DFT results

| Compound | Case | Method | Remark | Result |
|---|---|---|---|---|
| Nb4AlC3(0001) on top of InGaP2(112) [zincblende (110)] | - | r²SCAN+rVV10 | this method failed a lab check: work of separation | work of interfacial separation 3.10 J/m^2 |
| IrGa–4H-SiC(0001) interface | - | r²SCAN with HSE06 band edges | this method failed its lab check | n-type SBH 1.44 eV; p-type SBH 1.69 eV |
| Mo0.75W0.25S2 on PtSeTe | - | r²SCAN+rVV10 with HSE06 band edges | this method failed a lab check: barrier for holes | valence-band offset (PtSeTe minus Mo0.75W0.25S2) 1.248 eV |
| MgAg(100) on top of PaAs2(001) | - | r²SCAN+rVV10 | - | work of interfacial separation 1.46 J/m^2; shortest interatomic distance across the interface 2.52 angstrom; contact potential difference Φ(MgAg) − Φ(PaAs2) -0.49 eV |
| TiAl(101)/NaCl(001) | - | r²SCAN+rVV10 | this method failed a lab check: a work of adhesion's change between two substrates | work of separation (WoS) 0.36 J/m^2; Wad (capped at 2γ_metal) 0.36 J/m^2; Young–Dupré contact angle 146 ° |
| P63/mmc Ru(0001) on P4/mmm FePt(101) | - | r²SCAN+rVV10 | - | work of interfacial separation 4.90 J/m^2; shortest interatomic distance across the interface 2.65 angstrom; contact potential difference Φ(Ru) − Φ(FePt) 0.34 eV |
| TaCr2 on AlSb(001) | - | r2SCAN meta-GGA | - | interface energy 1.22 J/m^2 |
| Pd(111)/Bi2O3(−101) | - | r²SCAN+rVV10 with HSE06 band edges | - | n-type SBH 1.88 eV |
| ZrO2–crystalline PtRu interface, with 7 interfacial O atoms per nm² | - | r²SCAN with HSE06 band edges | a learned potential made the glass; doubtful | p-type SBH 1.915 eV |
| In0.4375Al0.5625As0.0625P0.9375/In0.3125Ga0.6875P0.6875Sb0.3125 on GaAs(001) | - | HSE06 + SOC | - | conduction-band offset (In0.3125Ga0.6875P0.6875Sb0.3125 minus In0.4375Al0.5625As0.0625P0.9375) 0.107 eV; valence-band offset (In0.4375Al0.5625As0.0625P0.9375 minus In0.3125Ga0.6875P0.6875Sb0.3125) -1.047 eV; calculated bandgap of In0.4375Al0.5625As0.0625P0.9375 2.147 eV; calculated bandgap of In0.3125Ga0.6875P0.6875Sb0.3125 1.207 eV |
| P63/mmc PdTe(10-10) on P63/mmc BaAgP(10-10) | - | r²SCAN+rVV10 with HSE06 band edges | this method failed a lab check: a barrier's change between two metals on one substrate | n-type SBH 0.84 eV; p-type SBH -0.11 eV |
| InGaAs2(100) [zincblende (110)]/AlGaAs2(112) [zincblende (110)] junction, coincidence cell 4 | - | r²SCAN+rVV10 with dielectric-dependent hybrid r²SCAN band edges | not checked against measurements | valence-band offset (InGaAs2 minus AlGaAs2) 0.45 eV; conduction-band offset (InGaAs2 minus AlGaAs2) -0.82 eV |
| CdF2(111) on top of CaF2(111) | - | r²SCAN+rVV10 | - | work of separation (WoS) 1.25 J/m^2; shortest interatomic distance across the interface 2.32 angstrom; interfacial dipole shift 0.19 eV |
| Pd(001)/CaTiO3(001) | - | r²SCAN+rVV10 | - | separation between the metal and substrate slabs 1.94 angstrom |
| FeB(110) on top of PbS(100) | - | r²SCAN+rVV10 | this method failed a lab check: work of separation | work of interfacial separation 1.22 J/m^2 |
| Nb3Cu on amorphous Al2O3 | - | r²SCAN with HSE06 band edges | a learned potential made the glass; doubtful | p-type SBH 4.48 eV |
| P-43m Cu3NbS4(110) on Fm-3m Na2O(110) | - | r²SCAN+rVV10 with HSE06 band edges | - | valence-band offset (Cu3NbS4 minus Na2O) 0.32 eV; conduction-band offset (Cu3NbS4 minus Na2O) -0.70 eV |
| TiSi–Si(001) interface, with segregated P | - | r2SCAN meta-GGA | - | interface energy 1.37 J/m^2 |
| Hf0.6La0.4O1.1N0.47–GaN interface | - | dielectric-dependent PBE0 | a learned potential made the glass | calculated Eg (insulator) 4.051 eV |
| SrTl(111) on top of YB6(111) | - | r²SCAN+rVV10 | - | work of interfacial separation 1.40 J/m^2; shortest interatomic distance across the interface 2.82 angstrom; contact potential difference Φ(SrTl) − Φ(YB6) -1.69 eV |
| La2BiO2(103) on top of Ta2O5(110) | - | r²SCAN+rVV10 | - | shortest interatomic distance across the interface 1.92 angstrom; interface dipole potential step ΔV 0.04 eV |
| Ag(110) contact on GaAs(110) with As replaced by C at the interface | areal density 2.2 × 10¹⁴ cm⁻² | r2SCAN meta-GGA | a lone dopant may differ; an idealized interface; this method failed its lab check on Si and Ge | E(As site, bulk GaAs) − E(main interface site) 0.52 eV; ΔE vs. main interface site (replacing As, GaAs atomic layer 5) 0.35 eV; ΔE (substituting for As in GaAs atomic layer 2, relative to the main interface site) 0.00 eV; energy on the As site in the first atomic layer of GaAs relative to the main interface site 0.30 eV |
| Pd(001)/NiSi(210) | - | r²SCAN+rVV10 | - | separation between the metal and substrate slabs 1.22 angstrom |
| Pm-3m AuZn(111) on P63/mmc MoSe2(0001) | - | r²SCAN+rVV10 | this method failed a lab check: work of separation | work of interfacial separation 0.67 J/m^2 |
| HfO2–crystalline Ni3Rh interface, with 7 interfacial O atoms per nm² | - | r2SCAN meta-GGA | a learned potential made the glass; this method failed its lab check | Φm,eff 5.721 eV |
| single-layer HfS2 contacted by NbC(100) | - | r²SCAN+rVV10 | - | work per unit area to rigidly separate the interface 0.935 J/m^2; sheet-to-surface distance 2.766 angstrom; work function Φ of the contact 3.711 eV; E_vac(with sheet) − E_vac(without sheet) 1.321 eV |
| HfO2–crystalline Zr3HfC4 interface, with 7 interfacial O atoms per nm² | - | r2SCAN meta-GGA | a learned potential made the glass; this method failed its lab check | Φm,eff 3.556 eV |
| Pm-3m SrMg(110) on Pm-3n Nb3Au(110) | - | r²SCAN+rVV10 | - | work of interfacial separation 2.27 J/m^2; shortest interatomic distance across the interface 2.95 angstrom; contact potential difference Φ(SrMg) − Φ(Nb3Au) -1.29 eV |
| Fm-3m LaS(100) on P-3m1 SrZn2As2(10-11) | - | r²SCAN+rVV10 with HSE06 band edges | this method failed a lab check: a barrier's change between two metals on one substrate | n-type SBH 0.22 eV; p-type SBH 0.86 eV |
| cubic ZnS(110)/BaSiO3(001) junction | - | r²SCAN+rVV10 with HSE06 band edges | - | valence-band offset (ZnS minus BaSiO3) 1.93 eV; conduction-band offset (ZnS minus BaSiO3) -1.12 eV |
| single-layer Bi2Te3 contacted by TiC(100) | - | r²SCAN+rVV10 | - | work per unit area to rigidly separate the interface 0.429 J/m^2; sheet-to-surface distance 3.084 angstrom; work function Φ of the contact 4.612 eV; E_vac(with sheet) − E_vac(without sheet) -0.031 eV |
| interface of InP with In0.875Ga0.125As0.875P0.125 grown on InP(001) | - | HSE06 + SOC | - | conduction-band offset (In0.875Ga0.125As0.875P0.125 minus InP) -0.404 eV; valence-band offset (InP minus In0.875Ga0.125As0.875P0.125) -0.496 eV; calculated bandgap of InP 1.384 eV; calculated bandgap of In0.875Ga0.125As0.875P0.125 0.485 eV |